With GGA-PBEsol, we obtain for a neutral Sb-on-Pt antisite (Sb(Pt)) in half-Heusler YbPtSb (supercell size: 24 atoms) a density of states within about 0.4 eV of the Fermi energy of 5.347 states/eV per atom. Calculations on a neutral Al-on-Zn antisite (Al(Zn)) (site 2 of 4) in monoclinic Mg3Zn8Al (Cm) (supercell size: 36 atoms) with DFT-LDA yield a density of states within about 0.4 eV of the Fermi energy of 0.292 states/eV per atom. With HISS, we obtain for a neutral Sr vacancy in SrHfCu4Al2 (P-6m2) (32-atom cell) a density of states within about 0.4 eV of the Fermi energy of 0.329 states/eV per atom. With r²SCAN, we obtain for S substituting for As (S(As)) in tetragonal La2PdZnAs2O2 (P-4m2) (sublattice concentration 1/8) a density of states within about 0.4 eV of the Fermi energy of 0.293 states/eV per atom. Calculations on Ga substituting for Al (Ga(Al)) in orthorhombic Fe5Al2Si (Fmmm) (sublattice concentration 1/8) with GGA-PBEsol yield a density of states within about 0.4 eV of the Fermi energy of 0.775 states/eV per atom, a net spin magnetic moment per cell of 0.008 μ_B and a maximum spin magnetic moment on a single atom of 2.122 μ_B. Calculations on tetragonal MnRu5Al4 (P4/mmm) with r²SCAN yield a density of states within about 0.4 eV of the Fermi energy of 0.635 states/eV per atom, a near-EF spin polarization of 22.60 % and a maximum spin magnetic moment on a single atom of 3.206 μ_B. With HISS, we obtain for P substituting for N (P(N)) in cubic Hf3ZrN (Pm-3m) (sublattice concentration 1/8) a density of states within about 0.4 eV of the Fermi energy of 0.639 states/eV per atom. With HSE, we obtain for a neutral Bi-on-Ba antisite (Bi(Ba)) in tetragonal Ba4BiP (P4/mmm) (supercell size: 24 atoms) a density of states within about 0.4 eV of the Fermi energy of 0.416 states/eV per atom. Calculations on a neutral Zr-on-Nb antisite (Zr(Nb)) in trigonal ZrTi4NbN6 (P3m1) (supercell size: 48 atoms) with r²SCAN (remark: doubtful: the cells may differ in a second way, such as a distortion that only some of them made, so their differences needn't come from the stated change) yield a density of states within about 0.4 eV of the Fermi energy of 0.391 states/eV per atom. Calculations on a neutral Pt-on-B antisite (Pt(B)) in tetragonal CaPt2B2C (I4/mmm) (supercell size: 30 atoms) with GGA-PBEsol yield a density of states within about 0.4 eV of the Fermi energy of 0.253 states/eV per atom. Calculations on P substituting for S (P(S)) in tetragonal V5S4 (I4/m) (sublattice concentration 1/12) with r²SCAN yield a density of states within about 0.4 eV of the Fermi energy of 0.588 states/eV per atom. With GGA-PBEsol, we obtain for tetragonal Ti3Au2In (P4/mmm) a density of states within about 0.4 eV of the Fermi energy of 1.179 states/eV per atom, a near-EF spin polarization of 0.43 % and a maximum spin magnetic moment on a single atom of 0.189 μ_B. Calculations on Sb substituting for Mo (Sb(Mo)) (site 2 of 2) in orthorhombic TiMo2TaSe8 (Pmm2) (sublattice concentration 1/8) with r2SCAN+rVV10 yield a density of states within about 0.4 eV of the Fermi energy of 0.436 states/eV per atom. Calculations on a neutral missing Pd atom (Va(Pd)) (site 1 of 4) in tetragonal Ti2VPd9 (P4/mmm) (supercell size: 48 atoms) with r²SCAN yield a density of states within about 0.4 eV of the Fermi energy of 0.438 states/eV per atom, a near-EF spin polarization of 43.60 %, a net spin magnetic moment per cell of 7.094 μ_B and a maximum spin magnetic moment on a single atom of 1.972 μ_B. Calculations on a neutral Ga-on-Sb antisite (Ga(Sb)) (next to 4 In) in monoclinic In4Ga2As3Sb3 (Pm) (supercell size: 24 atoms) with r²SCAN yield a density of states within about 0.4 eV of the Fermi energy of 0.157 states/eV per atom. With r2SCAN-L, we obtain for a neutral Ag-on-Mg antisite (Ag(Mg)) in tetragonal MgAg5Zn2 (I4/mcm) (supercell size: 32 atoms) a density of states within about 0.4 eV of the Fermi energy of 0.272 states/eV per atom.